{"compound": "1T-GeSe2", "space_group": "P-3m1", "system": "on the lattice of SnSe2", "method": "optB88-vdW", "lowest Γ-point phonon frequency excluding acoustic modes (imaginary reported as negative) [1/cm]": 89.49}